Simulation summary

With r2SCAN meta-GGA, we obtain for Zn6AuTi5 (Immm, no. 71) a ΔE_f of -0.24 eV/atom. Calculations on Ca3Pd (Cmcm) with r2SCAN meta-GGA yield a ΔE_f of -0.42 eV/atom. With r2SCAN meta-GGA, we obtain for Pd2ZrMg (Fm-3m, no. 225) a ΔE_f of -0.70 eV/atom. Calculations on InZnRbI4 (P21/m, no. 11) with r2SCAN+rVV10 yield a ΔE_f of -0.93 eV/atom. With r2SCAN meta-GGA, we obtain for Ta3AsP6O24 (R3, no. 146) a ΔE_f of -2.52 eV/atom. With r2SCAN meta-GGA, we obtain for Al3CuCa3 (C2/m, no. 12) a ΔE_f of -0.25 eV/atom. With r2SCAN meta-GGA, we obtain for SnTaHf2 (P4/mmm, no. 123) a ΔE_f of -0.23 eV/atom. With r2SCAN meta-GGA, we obtain for AlNaGe2O6 (C2/c, no. 15) a ΔE_f of -2.23 eV/atom. With r2SCAN meta-GGA, we obtain for SrGd2PdO5 (P4/mbm) a ΔE_f of -2.87 eV/atom. Calculations on NdSb5O12 (R-3m, no. 166) with r2SCAN meta-GGA yield a ΔE_f of -1.86 eV/atom. With r2SCAN+rVV10, we obtain for Cs2B12Br12 (R-3) a ΔE_f of -0.76 eV/atom. With r2SCAN+rVV10, we obtain for C13H13BrN2O2 (P21, no. 4) a ΔE_f of -0.13 eV/atom.